Task: estimate the DFT (r2SCAN) result for Ge₂SiS₆ (Ibam, #72).
Answer: total magnetic moment per atom 0.00 μB per atom

Q: What does DFT (r2SCAN) give for Zr₆NiBi₂ (P6̄2m, #189)?
A: The minimum site-exchange energy of two unlike atoms is 2.07 eV.